| crystal | case | method | remark | Si-H distance in the transition state (breaking bond) [Å] | magnitude of the transition state's imaginary frequency (rigid slab) [cm-1] | net Bader charge on the adsorbate in the transition state [e] | zero-point correction to the forward barrier [eV] |
|---|---|---|---|---|---|---|---|
| decomposition of SiH₂Cl₂* to SiHCl₂* + H* on Ru/Si-terminated RuSi(110) in the CsCl structure type, preloaded with 7.2 Cl/nm² | in-plane cell area 0.97 nm² | rev-vdW-DF2 | the surface itself rearranges | 2.79 | 345 | -0.06 | -0.06 |
| elementary step SiH₄* → H* + SiH₃* on an Si-terminated MnP-type RhSi(011) slab (lattice setting b < a < c) carrying 15.2 preadsorbed Si per nm² | in-plane cell area 1.58 nm² | rev-vdW-DF2 | - | 1.71 | 291 | -0.20 | -0.05 |
| SiH₃CH₃* ⟶ SiH₂CH₃* + H* on a 5.1 nm⁻² F-precovered, Si-terminated PtSi(011) surface (b < a < c) | in-plane cell area 1.58 nm² | rev-vdW-DF2 | - | 1.95 | 166 | 0.40 | -0.02 |
| SiH₂Cl₂* dissociation into SiHCl₂* and H* on Si-terminated NbSi₂(101̄2) with 6.5 preadsorbed Br atoms per nm² | in-plane cell area 1.53 nm² | rev-vdW-DF2 | the surface itself rearranges; the layer rearranges into a higher form than its reference, and a lower one may exist | 2.16 | 230 | -0.77 | -0.10 |
| the reaction Si2H6* → SiH3SiH2* + H* on Co/Si-terminated CoSi(100) precovered with 1.3 iPr-amd per nm² | 1.56 nm² cell, iPr-amd: N,N'-diisopropylacetamidinate | rev-vdW-DF2 | - | 3.14 | 159 | -0.46 | -0.06 |